Simulation summary

## tetragonal NaAgGa2Te4 (space group #82)
r²SCAN results
remark: doubtful: the cell and its end members may not have kept one structure
ΔE_mix vs. I-42d AgGaTe2 and I-42d NaGaTe2: 23.81 meV atom⁻¹

## (001) tetragonal MgScZr surface (space group #129), 13.4 Å thick layer
TASK results
theoretical VBM–CBM gap: 0.00 eV

## cubic BaSrZrTaO6 (space group #216)
r2SCAN+D3(BJ)-ATM results
remark: doubtful: the cell and its end members may not have kept one structure
ΔE_mix vs. Fm-3m Ba2ZrTaO6 and Fm-3m Sr2ZrTaO6: 3.557 meV atom⁻¹

## orthorhombic Sc2HfS4 (space group #65), point defect V_Sc^0, cell size N_atoms = 28
GGA-PBEsol results
average DOS within approximately ±0.4 eV of the Fermi level: 0.327 states/eV per atom

## Sc3Co2Zn3 (space group P31m), Al substituting for Zn, 1 in 9
r²SCAN results
a-axis lattice constant: 6.706 angstrom
c lattice constant: 3.344 angstrom
average distance from the dopant site to its 10 nearest neighbors: 2.830 angstrom
volume change per atom: 0.494 %

## monoclinic ordered Y3Ta0.5Nb0.5O7 (space group #5)
GGA-PBEsol results
bulk modulus: 146 GPa

## Ta2PtAl3 (space group R-3m)
SCAN results
average DOS within approximately ±0.4 eV of the Fermi level: 0.443 states/eV per atom

## (10-10) trigonal Ca2H3Br surface (space group #164), 10.0 Å thick layer
DFT-LDA results
remark: doubtful: it includes the strain energy of another functional's geometry
surface formation energy: 1.00 J m-2

## (110) cubic ScNi2Ga surface (space group #225), 4.2 Å thick layer
r²SCAN results
average distance from each atom to its closest neighbor: 2.452 angstrom
slab thickness between the outermost nuclei: 2.593 angstrom
shortest interatomic distance d_min: 2.448 angstrom

## (100) tetragonal CaZn3Al surface (space group #107), 10.4 Å thick layer
r²SCAN results
surface formation energy: 1.03 J m-2

## cubic V6RhGa (space group #200), point defect Fe_Rh, site fraction 1/4
r2SCAN+rVV10 results
average DOS within approximately ±0.4 eV of the Fermi level: 0.961 states/eV per atom

## Zr6SiSb2 (space group P-62m), (10-10) surface, 6.5 Å film
HSE results
average DOS within approximately ±0.2 eV of the Fermi level: 0.616 states/eV per atom

## monoclinic InSbS4 (space group #10), nanosheet, 2L
r2SCAN-L results
ionization potential: 6.43 eV

## Sc2In3Ga3N8 (space group P3m1), neutral In vacancy (site 3 of 3), 48-atom cell
RS-DDH results
theoretical widest DOS gap near the Fermi level EF: 0.827 eV
theoretical energy separation between the highest filled and lowest empty states: 0.827 eV
total spin moment per cell: 3 Bohr magnetons
largest local magnetic moment (spin contribution): 0.741 Bohr magnetons

## triclinic Co3RhSb8 (space group #1)
GGA-PBEsol results
theoretical VBM–CBM gap: 0.00 eV

## rhombohedral TaMoS4 (space group #160)
rev-vdW-DF2 results
average DOS within approximately ±0.4 eV of the Fermi level: 0.346 states/eV per atom